{"formula": "monoclinic NaLiY₂S₄", "sg": "#12", "xc": "GGA-PBEsol", "bulk modulus [GPa]": 50}
{"formula": "monoclinic BiSb₃Se₂Te₄", "sg": "#8", "xc": "PBE+D3(BJ)", "bulk modulus [GPa]": 38}
{"formula": "monoclinic BaSrRh₄Ge₄", "sg": "#12", "xc": "MACE-MPA-0 (machine-learned potential)", "bulk modulus [GPa]": 60}
{"formula": "beta-magnesium chloride", "sg": "#164", "xc": "SevenNet-0+D3(BJ) (machine-learned potential)", "bulk modulus [GPa]": 19}